Crystal, Symmetry, Case, Theory, Result
GaInNb4C2, P-6m2, -, PBEsol, mean atomic volume 15 Å³/atom
Cr5CuSe8, F-43m, "+2.4% biaxial strain in the (001) plane, other dimensions held", r2SCAN, electronic DOS in a window of about ±0.4 eV centered on the Fermi energy 0.290 states/eV per atom; spin polarisation near the Fermi level 83.99 %; maximum local spin moment 3.616 Bohr magnetons; E_strain 11.13 meV/atom; average of the two in-plane principal stresses (tension taken as positive) 3.522 GPa
Al7NiRh2Ir4, C2/m, -, r2SCAN, mean atomic volume 13 Å³/atom
Cd6Cs3Rb3AsP5, P31m, -0.75% uniaxial strain along [1-100], PET-OMAD-S (machine-learned potential), E_strain 0.331 meV/atom; stress along the uniaxial loading direction (positive for tension) -0.513 GPa
LiAlSe2 (lithium aluminum selenide), Aem2, -, LDA, heat of formation -1.0 eV atom⁻¹
Pd2TeSeO6, Cm, "+2% uniaxial strain along [010], other dimensions held", GW (G₀W₀@HSE06), calculated VBM–CBM gap 3.1 eV
Pd2CoGe4, C2/m, -, r2SCAN, ρ 8.491 g/cm³; nearest-neighbor distance averaged over all atoms 2.425 angstrom; lattice constant a 12.10 angstrom; length of lattice vector b 3.233 angstrom; unit-cell parameter c 6.261 angstrom; angle between the a and c axes of the conventional cell 116.1 degrees
Al6C3N2, R-3m, +0.5% uniaxial strain along [1-100], GAM, calculated VBM–CBM gap 0.0 eV